Compound & Space group & Functional & Remark & Result & lab value \\
\hline
AlN & F-43m & PBE0@PBE & - & computed bandgap energy 5.20 eV & band gap 5.34 eV (zinc blende, indirect) \\
chalcopyrite MgSiN2 & - & SCAN & doubtful: it includes the strain energy of another functional's geometry & formation enthalpy -1.40 eV atom⁻¹ & - \\